Calculated properties

Ge₇Si₆C (space group R3m), pressure: 12 GPa / MACE-MPA-0 (machine-learned potential) / volume per atom: 18.3 Å³ per atom
TiNi₂Pt (space group P4/mmm), -1.5% equibiaxial strain in (001) / N12 / volume per atom: 12.3 Å³ per atom